Computed values

Q: What does r2SCAN give for an O atom (bonded to 2 In and 2 Zn; 2.61 Å from the defect) at an O vacancy (charge +2; the missing O was bonded to 1 In and 3 Zn; nearest metals Zn at 2.3 Å, Zn at 2.3 Å, Zn at 2.5 Å, In at 2.5 Å and Zn at 3.0 Å) in amorphous In-Zn oxide (In:Zn = 1:1) (remark: not checked against measurements; a learned potential made the glass; without the cell's charged background, about 0.2 eV higher per unit of positive charge; with the core hole its sign may differ)?
A: The initial-state O 1s core-level binding energy shift relative to the O average in the defect-free film is 0.55 eV and the initial-state ΔBE(O 1s) vs. the same atom without the defect is 0.65 eV.

Q: What does r2SCAN give for an O atom (bonded to 1 In, 1 Ga and 1 Zn; to 2 In and 1 Ga without the defect; 3.16 Å from the defect) at interstitial H (charge -1; as H on metal; nearest metals Ga at 1.6 Å, Zn at 2.1 Å, In at 3.1 Å, Zn at 3.2 Å and In at 3.3 Å) in amorphous phase of In-Ga-Zn-O with 3:1:2 cation stoichiometry (remark: not checked against measurements; a learned potential made the glass; usually not the lowest form at this charge; includes a lasting rearrangement of the glass; without the cell's charged background, about 0.2 eV higher per unit of positive charge; with the core hole its sign may differ)?
A: The initial-state O 1s core-level binding energy shift relative to the O average in the defect-free film is -0.13 eV and the initial-state ΔBE(O 1s) vs. the same atom without the defect is -0.15 eV.

Q: What does r2SCAN give for an O atom (bonded to 3 In; 3.64 Å from the defect) at an O vacancy (charge 0; the missing O was bonded to 1 In, 1 Ga and 2 Zn; nearest metals Ga at 1.5 Å, In at 1.9 Å, Zn at 2.4 Å, Zn at 2.5 Å and Zn at 3.6 Å) in amorphous InGaZnO4 of low density (5.24 g/cm³) (remark: not checked against measurements; a learned potential made the glass; with the core hole its sign may differ)?
A: The initial-state O 1s core-level binding energy shift relative to the O average in the defect-free film is 0.02 eV and the initial-state ΔBE(O 1s) vs. the same atom without the defect is -0.20 eV.

Q: What does r2SCAN give for an O atom (bonded to 3 In and 1 Ga; 2.64 Å from the defect) at an O vacancy holding one H (charge -1; as H on metal; the missing O was bonded to 1 In and 2 Ga; nearest metals Ga at 1.8 Å, In at 2.1 Å, Ga at 2.7 Å, In at 3.2 Å and Zn at 3.3 Å) in amorphous phase of In-Ga-Zn-O with 2:1:1 cation stoichiometry (remark: not checked against measurements; a learned potential made the glass; it may ionize in a larger cell; metals trap two of the electrons, and in HSE06 such forms are almost never as stable as charge +1; includes a lasting rearrangement of the glass; without the cell's charged background, about 0.2 eV higher per unit of positive charge; with the core hole its sign may differ)?
A: The initial-state O 1s core-level binding energy shift relative to the O average in the defect-free film is 0.45 eV and the initial-state ΔBE(O 1s) vs. the same atom without the defect is 0.00 eV.

Task: estimate the r2SCAN result for an O atom (bonded to 4 In; 3.78 Å from the defect) at interstitial H (charge +1; as a hydroxyl; nearest metals In at 2.4 Å, In at 2.6 Å, In at 2.7 Å, Zn at 2.7 Å and In at 3.1 Å) in amorphous phase of In-Ga-Zn-O with 4:1:1 cation stoichiometry (remark: not checked against measurements; a learned potential made the glass; without the cell's charged background, about 0.2 eV higher per unit of positive charge; with the core hole its sign may differ).
Answer: initial-state O 1s core-level binding energy shift relative to the O average in the defect-free film 0.04 eV and initial-state ΔBE(O 1s) vs. the same atom without the defect 0.23 eV

Task: estimate the r2SCAN result for an O atom (bonded to 3 In; 3.15 Å from the defect) at interstitial H (charge +1; as a hydroxyl; nearest metals Zn at 2.2 Å, Ga at 2.4 Å, In at 2.5 Å, In at 2.8 Å and In at 2.9 Å) in amorphous phase of In-Ga-Zn-O with 5:1:3 cation stoichiometry (remark: not checked against measurements; a learned potential made the glass; without the cell's charged background, about 0.2 eV higher per unit of positive charge; with the core hole its sign may differ).
Answer: initial-state O 1s core-level binding energy shift relative to the O average in the defect-free film -0.38 eV and initial-state ΔBE(O 1s) vs. the same atom without the defect -0.01 eV

Task: estimate the r2SCAN result for an O atom (bonded to 1 Ga and 3 Zn; 3.43 Å from the defect) at an O vacancy holding one H (charge -1; as H on metal; the missing O was bonded to 4 Zn; nearest metals Zn at 1.5 Å, Zn at 1.7 Å, In at 2.1 Å, Zn at 2.7 Å and Zn at 3.3 Å) in amorphous phase of In-Ga-Zn-O with 1:1:4 cation stoichiometry (remark: not checked against measurements; a learned potential made the glass; it may ionize in a larger cell; metals trap two of the electrons, and in HSE06 such forms are almost never as stable as charge +1; without the cell's charged background, about 0.2 eV higher per unit of positive charge; with the core hole its sign may differ).
Answer: initial-state O 1s core-level binding energy shift relative to the O average in the defect-free film 0.40 eV and initial-state ΔBE(O 1s) vs. the same atom without the defect 0.06 eV

Q: What does r2SCAN give for an O atom (bonded to 1 In, 1 Ga and 1 Zn; 3.04 Å from the defect) at interstitial H (charge -1; as a hydroxyl; nearest metals Zn at 2.5 Å, Ga at 2.5 Å, In at 2.7 Å, In at 2.8 Å and Ga at 3.0 Å) in amorphous phase of In-Ga-Zn-O with 3:2:1 cation stoichiometry (remark: not checked against measurements; a learned potential made the glass; metals trap two of the electrons, and in HSE06 such forms are almost never as stable as charge +1; without the cell's charged background, about 0.2 eV higher per unit of positive charge; with the core hole its sign may differ)?
A: The initial-state O 1s core-level binding energy shift relative to the O average in the defect-free film is -0.06 eV and the initial-state ΔBE(O 1s) vs. the same atom without the defect is -0.08 eV.

Task: estimate the r2SCAN result for an O atom (neighbours In at 2.09 Å (which has 5 O), In at 2.12 Å (6 O), In at 2.17 Å (6 O), In at 2.30 Å (5 O); 2.61 Å from the defect) at interstitial H (charge -1; as H on metal; nearest metals In at 1.9 Å, In at 2.0 Å, In at 2.9 Å, In at 3.1 Å and In at 3.1 Å) in amorphous form of In2O3 (remark: not checked against measurements; a learned potential made the glass; usually not the lowest form at this charge; without the cell's charged background, about 0.2 eV higher per unit of positive charge; with the core hole its sign may differ).
Answer: initial-state O 1s core-level binding energy shift relative to the O average in the defect-free film 0.08 eV and initial-state ΔBE(O 1s) vs. the same atom without the defect -0.36 eV

Q: What does r2SCAN give for an O atom (bonded to 3 In and 1 Ga; 3.32 Å from the defect) at an O vacancy holding one H (charge -1; as H on metal; the missing O was bonded to 2 In and 1 Ga; nearest metals In at 1.4 Å, In at 1.9 Å, Ga at 2.2 Å, In at 3.4 Å and In at 3.4 Å) in a-In-Ga-O (cation ratio In:Ga = 2:1) (remark: not checked against measurements; a learned potential made the glass; metals trap two of the electrons, and in HSE06 such forms are almost never as stable as charge +1; without the cell's charged background, about 0.2 eV higher per unit of positive charge; with the core hole its sign may differ)?
A: The initial-state O 1s core-level binding energy shift relative to the O average in the defect-free film is 0.46 eV and the initial-state ΔBE(O 1s) vs. the same atom without the defect is 0.27 eV.

Q: What does r2SCAN give for an O atom (bonded to 2 Ga and 1 Zn; 3.22 Å from the defect) at interstitial H (charge +1; as a hydroxyl; nearest metals Zn at 2.3 Å, Zn at 2.4 Å, Zn at 2.5 Å, Zn at 2.8 Å and Zn at 3.2 Å) in amorphous Ga-Zn oxide (Ga:Zn = 1:1) (remark: not checked against measurements; a learned potential made the glass; without the cell's charged background, about 0.2 eV higher per unit of positive charge; with the core hole its sign may differ)?
A: The initial-state O 1s core-level binding energy shift relative to the O average in the defect-free film is 0.24 eV and the initial-state ΔBE(O 1s) vs. the same atom without the defect is 0.06 eV.